Compound & Space group & System & Theory & Remark & Result \\
\hline
Nb$_2$WSi$_2$ & #127 & (1 0 0) surface, 9.8-Å-thick slab & r²SCAN & - & mean NN distance 2.517 Å; vertical distance between the film's topmost and bottommost nuclei 8.530 Å; minimum distance between any two atoms 2.406 Å \\
Au2In & I4/mcm & (101) surface, 11.4 Å film & r²SCAN & - & γ$_{surf}$ 0.78 J/m^2 \\
CoPd$_6$Zn & #123 & neutral Co on the Zn site, 32 atoms/cell & r²SCAN & doubtful: the run may have ended in a false, metastable or unconverged electronic or spin state & N(E) within ~0.4 eV of E$_F$ 0.903 states/eV per atom; electron spin polarization in an energy window around E$_F$ -33.89 % \\
Au$_4$Ga$_3$Sn$_3$ & #156 & neutral Au vacancy (site 1 of 4), supercell size: 40 atoms, reference: pure elements & rVV10 & doubtful: it includes the strain energy of another functional's geometry & formation energy E$_f$ -0.22 eV \\
CoTeMoO$_6$ & - & neutral Co vacancy in a sheet, 36 atoms/cell & HISS & not the ground state; doubtful & ionization potential 9.15 eV \\
BaNi$_3$Ga$_2$ & #2 & (0 0 1) surface, 13.9-Å-thick slab & GGA-PBEsol & - & work function Φ 3.18 eV \\
Bi$_2$Al$_4$O$_9$ & #55 & Ti atom occupying a Bi lattice site, site fraction 1/4 & r²SCAN & - & substitution energy E$_{sub}$ -3.00 eV \\
ScVO$_3$ & #148 & (10$\bar{1}$1) surface, 8.5-Å-thick slab & HSE & doubtful: it includes the strain energy of another functional's geometry & γ$_{surf}$ 1.84 J/m^2 \\
CaYPd$_8$B$_2$ & #162 & neutral Pd vacancy (12-fold site), supercell size: 36 atoms, reference: pure elements & r2SCAN+rVV10 & - & formation energy E$_f$ 1.76 eV \\
Y3TiGa12 & P4/mmm & neutral Ti-on-Y antisite (site 1 of 2), 32-atom cell & LDA & - & N(E) within ~0.4 eV of E$_F$ 0.431 states/eV per atom \\
W$_3$AlO$_8$ & #2 & S atom occupying an O lattice site (site 2 of 8), site fraction 1/32 & HSE & doubtful: the cell isn't fully relaxed & substitution energy E$_{sub}$ 4.52 eV \\
Zr$_2$PdNiCu$_2$In$_2$ & #115 & Ag atom occupying a Ni lattice site, site fraction 1/4 & r²SCAN & - & N(E) within ~0.4 eV of E$_F$ 0.365 states/eV per atom \\